Computed values

hybrid DFT (HSE06) predicts that SnGa5KP6 (P3m1, #156) has a theoretical VBM–CBM gap of 0.92 eV.